At the r2SCAN level, Ca8PdAu4 (R-3m) (remark: the magnetic order is undecided) shows a highest magnetic moment on any atom of 0.02 μ_B and a μ_0M_s of 0.02 T.